Calculated properties

| compound | symmetry | case | theory | bulk modulus B0 [GPa] |
|---|---|---|---|---|
| YScSi2O7 | No. 15 | C2 order with 33% unlike pairs | MACE-MPA-0 (machine-learned potential) | 146 |
| Ba3PbO | Pm-3m | on the lattice of Sr3PbO | PBE+D3(BJ) | 80 |
| TaRh2CuAl8 | No. 65 | - | MACE-MPA-0 (machine-learned potential) | 116 |
| copper(I) tetrathiophosphate (Cu3PS4) | No. 6 | - | PET-OMAD-S (machine-learned potential) | 81 |